r2SCAN meta-GGA gives intermetallic MgEu [Pm$\bar{3}$m, No. 221] (remark: doubtful) a DOS within ~0.2 eV of E$_{F}$ of 1.508 states/eV per atom and a spin polarisation of the electronic states near the Fermi level of 52.39 %.
WC gives intermetallic PdAuSn$_{8}$ [C222, No. 21] (+2% biaxial strain in the (001) plane) a DOS within ~0.2 eV of E$_{F}$ of 0.468 states/eV per atom.
GGA-PBE predicts that ordered Ta$_{0.5}$Nb$_{0.5}$O$_{2}$ [Cmmm, No. 65] has a DOS within ~0.2 eV of E$_{F}$ of 0.503 states/eV per atom.
DFT-LDA gives WHfS$_{2}$Te$_{2}$ [P$\bar{6}$m2, No. 187] a DOS within ~0.2 eV of E$_{F}$ of 0.458 states/eV per atom.
GGA-PBE predicts that rhenium carbide (Re$_{3}$C) [Cmcm, No. 63] (at 6 GPa) has a DOS within ~0.2 eV of E$_{F}$ of 0.293 states/eV per atom.
GGA-PBEsol predicts that ordered Si$_{0.5}$Ge$_{0.5}$ [I$\bar{4}$m2, No. 119] has a DOS within ~0.2 eV of E$_{F}$ of 0.362 states/eV per atom and an average Fermi velocity of 13.20 10⁵ m/s.
DFT-LDA gives intermetallic Re$_{3}$Ru$_{5}$ [Pmm2, No. 25] a DOS within ~0.2 eV of E$_{F}$ of 0.737 states/eV per atom.
LDA+SOC predicts that intermetallic NbW$_{3}$ [Cmmm, No. 65] has a DOS within ~0.2 eV of E$_{F}$ of 0.406 states/eV per atom and an average Fermi velocity of 7.003 10⁵ m/s.
GGA-PBEsol predicts that YCu [Pm-3m] (at 4 GPa) has a DOS within ~0.2 eV of E$_{F}$ of 0.569 states/eV per atom, an average Fermi velocity of 5.967 10⁵ m/s, a direction-averaged Drude plasma frequency of 5.390 eV and an orientationally averaged ρλ figure of merit of 10.73 10⁻¹⁶ Ω m².
DFT-LDA gives cobalt hafnium silicide (Co$_{2}$HfSi$_{2}$) [I4/mmm, No. 139] a DOS within ~0.2 eV of E$_{F}$ of 0.497 states/eV per atom.
GGA-PBE predicts that tantalum silicide (Ta$_{3}$Si$_{5}$) [Pmmm, No. 47] (on the lattice of Ta3Ge5) has a DOS within ~0.2 eV of E$_{F}$ of 0.453 states/eV per atom.
optB86b-vdW predicts that Pt2Si3C3Sn2 [P3m1] (+2.4% biaxial strain in the (11-20) plane) has a DOS within ~0.2 eV of E$_{F}$ of 0.305 states/eV per atom.
PW91 gives tantalum vanadium carbide (Ta$_{2}$VC$_{3}$) [Immm, No. 71] a DOS within ~0.2 eV of E$_{F}$ of 0.445 states/eV per atom.
GGA-PBE predicts that fluorite-type PtSn$_{2}$ (-2.4% biaxial strain in the (001) plane) has a DOS within ~0.2 eV of E$_{F}$ of 0.354 states/eV per atom, an average Fermi velocity of 8.726 10⁵ m/s, an energy relative to the unstrained structure of 9.933 meV atom⁻¹ and a direction-averaged in-plane stress σ$_{ip}$ (positive for tension) of -3.154 GPa.
GGA-PBEsol gives intermetallic Sr$_{5}$Cd$_{4}$Al [P4/mmm, No. 123] a DOS within ~0.2 eV of E$_{F}$ of 0.670 states/eV per atom, a Hill-averaged shear modulus G$_{H}$ of 16.41 GPa, a Young's modulus E in the Hill approximation of 42.59 GPa, a C11 of 44.88 GPa, a C12 of 33.38 GPa and a C13 of 28.19 GPa.
RPBE predicts that calcium hafnium aluminum carbide (Ca$_{3}$Hf$_{3}$Al$_{2}$C$_{2}$) [P$\bar{4}$m2, No. 115] (+1% uniaxial strain along [110]) has a DOS within ~0.2 eV of E$_{F}$ of 0.341 states/eV per atom, an energy relative to the unstrained structure of 0.944 meV atom⁻¹ and a uniaxial stress σ (positive in tension) of 1.537 GPa.
GGA-PBE predicts that silver palladium germanide (AgPd$_{2}$Ge) [Fm$\bar{3}$m, No. 225] (on the lattice of LiPd2Ge) has a DOS within ~0.2 eV of E$_{F}$ of 0.380 states/eV per atom and an average Fermi velocity of 8.742 10⁵ m/s.
DFT-LDA gives TiMoS$_{2}$Se$_{2}$ [P3m1, No. 156] (remark: doubtful) a DOS within ~0.2 eV of E$_{F}$ of 0.212 states/eV per atom.
GGA-PBE gives intermetallic CoCuAl$_{2}$ [P4/mmm, No. 123] (+3% uniaxial strain along [001]) a DOS within ~0.2 eV of E$_{F}$ of 0.386 states/eV per atom, an average Fermi velocity of 5.358 10⁵ m/s, a spin polarisation of the electronic states near the Fermi level of 5.85 %, a largest on-site spin moment of 0.461 Bohr magnetons, an energy relative to the unstrained structure of 2.347 meV atom⁻¹ and a uniaxial stress σ (positive in tension) of 2.083 GPa.
TPSS predicts that ordered WGe$_{0.5}$Si$_{1.5}$ [Cm, No. 8] has a DOS within ~0.2 eV of E$_{F}$ of 0.102 states/eV per atom.
GGA-PBE gives CdSnSeTe [R3m, No. 160] a DOS within ~0.2 eV of E$_{F}$ of 0.146 states/eV per atom and an average Fermi velocity of 4.849 10⁵ m/s.
DFT-LDA gives tantalum rhenium molybdenum phosphide (TaRe$_{2}$Mo$_{2}$P$_{5}$) [Amm2, No. 38] a DOS within ~0.2 eV of E$_{F}$ of 0.528 states/eV per atom.
r2SCAN meta-GGA gives hafnium tantalum carbide (HfTa$_{2}$C$_{3}$) [Immm, No. 71] (-1% biaxial strain in the (001) plane) a DOS within ~0.2 eV of E$_{F}$ of 0.263 states/eV per atom, an energy relative to the unstrained structure of 4.944 meV atom⁻¹ and a direction-averaged in-plane stress σ$_{ip}$ (positive for tension) of -7.052 GPa.
GGA-PBEsol predicts that Mn2CoNi [P2/m] (-2.4% biaxial strain in the (001) plane) has a DOS within ~0.2 eV of E$_{F}$ of 1.513 states/eV per atom, an average Fermi velocity of 2.755 10⁵ m/s, an energy relative to the unstrained structure of 26.31 meV atom⁻¹ and a direction-averaged in-plane stress σ$_{ip}$ (positive for tension) of -18.27 GPa.